Computed values

Task: estimate the SevenNet-l3i5 (machine-learned potential) result for AuCs₂Cl in P4/mmm (remark: without LO-TO splitting).
Answer: ω_max(Γ) 94 cm^-1

Q: What does hybrid DFT (HSE06) give for Ga₂PtRhTi₂ in P6̄m2 ((0001) plane strained biaxially by +0.8%)?
A: The theoretical bandgap is 0.00 eV.